C10 Ge1 Si8 Sn1 (space group P1) by WC (remark: doubtful) => hole mass (harmonic mean over directions) 0.513 m_e
SiGe2N4 (space group P21/m) by RPBE => hole mass (harmonic mean over directions) 1.520 m_e
InGaSeTe (space group R3m), sheet, 2 layers by PBE+D3(BJ) => hole mass (harmonic mean over directions) 1.684 m_e
O8 Si1 Sn3 (space group Immm) by mBJ => hole mass (harmonic mean over directions) 1.732 m_e
MgHgCd2Te4 (space group I-4) by r²SCAN => hole mass (harmonic mean over directions) 0.229 m_e
Al1 In1 N6 Sc4 (space group Cmmm) by GGA-PBE (remark: doubtful) => hole mass (harmonic mean over directions) 0.504 m_e
B1 O2 P1 S2 (space group C2) by DFT-LDA => hole mass (harmonic mean over directions) 0.794 m_e, shear modulus (Hill average) 47.52 GPa, Young's modulus (Hill average) 111.9 GPa, highest zone-centre vibration of the computed cell 928.6 cm⁻¹, Poisson's ratio (Hill average) 0.178, longitudinal speed of sound in a polycrystal 6.752 km/s
Cs1 H6 K1 Mn1 (space group F-43m) by GGA-PBE (remark: doubtful) => hole mass (harmonic mean over directions) 1.951 m_e
Bi1 Sb1 Se1 Te2, free-standing 2D crystal by SCAN => hole mass (harmonic mean over directions) 0.478 m_e
B3 BeTe by GGA-PBE => hole mass (harmonic mean over directions) 0.278 m_e
Bi1 Na1 O2 (space group I41/amd) by GGA-PBE => hole mass (harmonic mean over directions) 0.255 m_e
Hf3 S1 Se5 (space group R3), free-standing 2D crystal, 1 ML by rSCAN => hole mass (harmonic mean over directions) 0.209 m_e
Al6As5P (space group P31m) by r²SCAN => hole mass (harmonic mean over directions) 0.336 m_e
Cl1 Cs6 I1 O2 (space group P-6m2) by PBE+D3 (remark: doubtful) => hole mass (harmonic mean over directions) 3.500 m_e
MgCN2 (space group C2/m) by mBJ => hole mass (harmonic mean over directions) 1.315 m_e
1T-SnS2 by GLLB-SC => hole mass (harmonic mean over directions) 0.768 m_e